Computed values

Task: estimate the AM05 result for HfPd8 in I4/mmm, no. 139 (+3% uniaxial strain along [001]).
Answer: density of states within about 0.2 eV of the Fermi level 0.999 states/eV per atom

Task: estimate the HSE result for Ta5Nb4 in Fmmm (-0.75% uniaxial strain along [010]).
Answer: density of states within about 0.2 eV of the Fermi level 1.039 states/eV per atom, energy relative to the unstrained cell 0.587 meV/atom and uniaxial stress, positive in tension -1.339 GPa

Task: estimate the GGA-PBEsol result for Hf2ZrN in Cmmm, no. 65.
Answer: density of states within about 0.2 eV of the Fermi level 0.443 states/eV per atom, mean Fermi velocity 4.079 10⁵ m/s, shear modulus (Hill average) 71.73 GPa, Young's modulus (Hill average) 184.6 GPa, Poisson's ratio (Hill average) 0.287 and longitudinal speed of sound in a polycrystal 4.639 km/s

Task: estimate the r2SCAN+D3(BJ) result for Al3In2N2Sb3 in Cm, no. 8.
Answer: density of states within about 0.2 eV of the Fermi level 0.094 states/eV per atom

Q: What does r²SCAN give for MoNi5Al4 in P4/mmm, no. 123 (+1% biaxial strain in the (001) plane)?
A: The density of states within about 0.2 eV of the Fermi level is 0.612 states/eV per atom, the energy relative to the unstrained cell is 1.075 meV/atom and the mean in-plane stress, positive in tension is 1.675 GPa.

Q: What does GGA-PBEsol give for Sc3ZrIr2Rh2 in P4mm, no. 99?
A: The density of states within about 0.2 eV of the Fermi level is 0.466 states/eV per atom.

Q: What does HSE give for HfV2SiC4 in P3m1, no. 156?
A: The density of states within about 0.2 eV of the Fermi level is 0.208 states/eV per atom.

Task: estimate the GGA-PBEsol result for Fe3Ni7 in C2/m, no. 12 (+4.5% biaxial strain in the (001) plane) (remark: doubtful: the average over energy may be far from the value at the Fermi level itself, and can even change the other way).
Answer: density of states within about 0.2 eV of the Fermi level 0.879 states/eV per atom

Task: estimate the mBEEF result for Sc5Co4Sb in P4/mmm.
Answer: density of states within about 0.2 eV of the Fermi level 0.446 states/eV per atom, spin polarisation near the Fermi level 9.94 % and largest spin moment on one atom 1.120 μB

Q: What does DFT-LDA give for Ga2AsSb in R3m, no. 160 (+2% biaxial strain in the (10-10) plane)?
A: The density of states within about 0.2 eV of the Fermi level is 0.035 states/eV per atom.

Q: What does AM05 give for YCuSi in P4/nmm?
A: The density of states within about 0.2 eV of the Fermi level is 0.392 states/eV per atom.

Q: What does MN15-L give for Nb3WS6 in R3, no. 146?
A: The density of states within about 0.2 eV of the Fermi level is 0.547 states/eV per atom.

Task: estimate the rev-vdW-DF2 result for Zr6FeBi2 in P-62m, no. 189.
Answer: density of states within about 0.2 eV of the Fermi level 1.031 states/eV per atom

Q: What does HSE give for TiV5Cr2 in I4/mmm, no. 139?
A: The density of states within about 0.2 eV of the Fermi level is 1.072 states/eV per atom.

Q: What does DFT-LDA give for SnWS2Se2 in Pm, no. 6 (at 4 GPa)?
A: The density of states within about 0.2 eV of the Fermi level is 0.282 states/eV per atom.

Q: What does LDA (VWN) give for LaPdAl5 in P4/mmm, no. 123?
A: The density of states within about 0.2 eV of the Fermi level is 0.421 states/eV per atom.